{"compound": "Cr3NbHf2N6", "space_group": "P3m1, No. 156", "system": "under 2.5 GPa pressure", "method": "r2SCAN", "net magnetization [μB per atom]": 0.62}
{"compound": "FeZn7", "space_group": "Fm-3m", "method": "WC", "net magnetization [μB per atom]": 0.22}
{"compound": "FeRhCu", "space_group": "P4/nmm", "method": "LDA", "net magnetization [μB per atom]": 0.73}
{"compound": "Mn2Rh3As", "space_group": "P-3m1, No. 164", "method": "vdW-DF-C09", "net magnetization [μB per atom]": 1.58}